DFT results

ωB97M-V//r2SCAN+rVV10 run on SiH4 on the 2×1 reconstructed Si(100) surface terminated by one H per dimer atom, adsorbed as the whole molecule, 0.85 per square nanometre (remark: not checked against measurements) finished: electronic adsorption energy ΔE_ads, exothermic negative = -0.27 eV
r2SCAN+rVV10 run on InMe3 adsorbed on amorphous SiO2 with 2.1 OSiMe3 and 2.1 OH per nm², coverage 0.69 per nm², intact (remark: not checked against measurements; distant slab atoms move, so it may depend on the cell's size; one small patch, and a learned potential made the glass; the surface is metastable, as it has a lower form) finished: electronic adsorption energy ΔE_ads, exothermic negative = -0.87 eV